N on C's site near the interface of SiO2 on the polar faces of 4H-SiC (3.9 Å into the 4H-SiC from interface 1, the Si face, (0001), of 4H-SiC against SiO2) was studied in TASK (remark: one site in one model; the same calculation in HSE06 missed its lab check), where its thermodynamic transition level ε(+1/-1) relative to the 4H-SiC valence band maximum equals 2.88 eV.